With r²SCAN+rVV10, we obtain for a (10-14) slab of V2CN (space group R-3m, rhombohedral) a work function φ of 4.0 eV. Calculations on a (110) slab of AuCu3-type In3Y with r²SCAN+rVV10 yield a work function φ of 4.0 eV. With DFT-r2SCAN, we obtain for a (01-11) slab of Al2YSi2 (space group P-3m1, trigonal) a work function φ of 3.5 eV. Calculations on a (311) slab of rocksalt LaO with r²SCAN+rVV10 yield a work function φ of 2.5 eV.